DFT results

rev-vdW-DF2 gives Pt(CH3)(CO) on the silicon-terminated PtSi(011) surface, Miller index referred to axes b < a < c (remark: a pose with a barely broken bond is lower; some starts fell apart, so it may be short-lived) a minimum adsorbate–surface Pt–Si distance of 2.36 Å, a shortest bond from adsorbate Pt to surface Pt of 2.79 Å, a d_max(Pt-C) within the adsorbate of 2.14 Å, a d_max(C-H) within the adsorbate of 1.10 Å and a d_C–O of the adsorbed species of 1.15 Å. r²SCAN+rVV10 predicts that Pt(MeCp)Me3 adsorbed on bare NiSi(010), in the setting Pnma, whose b is the shortest axis (adsorbed without dissociation, 0.89/nm²) (remark: partly dissociated, with a bond stretched by over 18%; the thin slab distorts; the surface is metastable, as it has a lower form; at best metastable, as a reacted form is lower in r2SCAN+rVV10) has a shortest Pt-Si bond length between adsorbate and surface of 2.47 Å, a shortest C-Si bond length between adsorbate and surface of 1.97 Å, a largest change in Pt-C bond length on adsorption of 1.939 Å, a largest change in C-C bond length on adsorption of 0.076 Å and a largest change in C-H bond length on adsorption of 0.029 Å.